Al2 Ca3 In4 (C2/m) by r²SCAN => ε_2 at 3 eV excluding the intraband (Drude) term 16, ε_2 at 5 eV excluding the intraband (Drude) term 4.2
Pd3Bi2S2 (C2/m) by r²SCAN => ε_2 at 3 eV excluding the intraband (Drude) term 13, ε_2 at 5 eV excluding the intraband (Drude) term 5.8
Ca2Sc4P3O2 (I4/mmm) by r²SCAN => ε_2 at 3 eV excluding the intraband (Drude) term 4.5, ε_2 at 5 eV excluding the intraband (Drude) term 8.1
Pt1 Sc1 Si2 (Pnma) by r²SCAN => ε_2 at 0.5 eV excluding the intraband (Drude) term 42, ε_2 at 0.75 eV excluding the intraband (Drude) term 26, ε_2 at 1 eV excluding the intraband (Drude) term 21, ε_2 at 1.25 eV excluding the intraband (Drude) term 19, ε_2 at 1.5 eV excluding the intraband (Drude) term 17, ε_2 at 2 eV excluding the intraband (Drude) term 17
Mo3 Ni1 Ti4 (Pmmm) by r²SCAN => ε_2 at 3 eV excluding the intraband (Drude) term 19, ε_2 at 5 eV excluding the intraband (Drude) term 12
Ba2Pt4AgGe3 (P-4m2) by r²SCAN => ε_2 at 3 eV excluding the intraband (Drude) term 8.2, ε_2 at 5 eV excluding the intraband (Drude) term 5.7
Ca1 Pt2 Y1 (Amm2) by r²SCAN => ε_2 at 0.5 eV excluding the intraband (Drude) term 14, ε_2 at 0.75 eV excluding the intraband (Drude) term 18, ε_2 at 1 eV excluding the intraband (Drude) term 14, ε_2 at 1.25 eV excluding the intraband (Drude) term 14, ε_2 at 1.5 eV excluding the intraband (Drude) term 19, ε_2 at 2 eV excluding the intraband (Drude) term 20
Ga1 Ni1 Tb1 (Pnma) by r²SCAN => ε_2 at 3 eV excluding the intraband (Drude) term 12, ε_2 at 5 eV excluding the intraband (Drude) term 7.2
YZrBi (P4/nmm) by r2SCAN+rVV10 => ε_2 at 3 eV excluding the intraband (Drude) term 13, ε_2 at 5 eV excluding the intraband (Drude) term 9.2
Mg3 Ni8 Sn1 (R3m) by r²SCAN => ε_2 at 3 eV excluding the intraband (Drude) term 8.3, ε_2 at 5 eV excluding the intraband (Drude) term 7.2
Al16 Ni3 Y4 (P4/mmm) by r²SCAN => ε_2 at 0.5 eV excluding the intraband (Drude) term 43, ε_2 at 0.75 eV excluding the intraband (Drude) term 47, ε_2 at 1 eV excluding the intraband (Drude) term 36, ε_2 at 1.25 eV excluding the intraband (Drude) term 24, ε_2 at 1.5 eV excluding the intraband (Drude) term 27, ε_2 at 2 eV excluding the intraband (Drude) term 25
Ba1 S16 Ti8 (P-3m1) by r2SCAN+rVV10 => ε_2 at 0.5 eV excluding the intraband (Drude) term 0.25, ε_2 at 0.75 eV excluding the intraband (Drude) term 0.49, ε_2 at 1 eV excluding the intraband (Drude) term 6.5, ε_2 at 1.25 eV excluding the intraband (Drude) term 6.3, ε_2 at 1.5 eV excluding the intraband (Drude) term 6.4, ε_2 at 2 eV excluding the intraband (Drude) term 9.4
Cu8ZnIn2 (Immm) by r²SCAN => ε_2 at 0.5 eV excluding the intraband (Drude) term 121, ε_2 at 0.75 eV excluding the intraband (Drude) term 46, ε_2 at 1 eV excluding the intraband (Drude) term 21, ε_2 at 1.25 eV excluding the intraband (Drude) term 16, ε_2 at 1.5 eV excluding the intraband (Drude) term 9.3, ε_2 at 2 eV excluding the intraband (Drude) term 5.5
Cu1 Pt3 Sc2 Si4 (P-4m2) by r²SCAN => ε_2 at 3 eV excluding the intraband (Drude) term 13, ε_2 at 5 eV excluding the intraband (Drude) term 6.9
Fe2 Zn3 (I4/mmm) by r²SCAN => ε_2 at 0.5 eV excluding the intraband (Drude) term 50, ε_2 at 0.75 eV excluding the intraband (Drude) term 49, ε_2 at 1 eV excluding the intraband (Drude) term 35, ε_2 at 1.25 eV excluding the intraband (Drude) term 20, ε_2 at 1.5 eV excluding the intraband (Drude) term 15, ε_2 at 2 eV excluding the intraband (Drude) term 15
Cu6 Ga4 Sr1 (P-6m2) by r²SCAN => ε_2 at 0.5 eV excluding the intraband (Drude) term 111, ε_2 at 0.75 eV excluding the intraband (Drude) term 64, ε_2 at 1 eV excluding the intraband (Drude) term 43, ε_2 at 1.25 eV excluding the intraband (Drude) term 28, ε_2 at 1.5 eV excluding the intraband (Drude) term 18, ε_2 at 2 eV excluding the intraband (Drude) term 12